Simulation summary

When MoV2N (P4/nmm) is calculated with HSE06, the calculated band gap is 0.00 eV.
When TiGeO4 (Cmmm) (on the lattice of ZrGeO4) is calculated with PBEsol, the lowest optical phonon at the zone centre (negative if imaginary) is -170.2 cm⁻¹.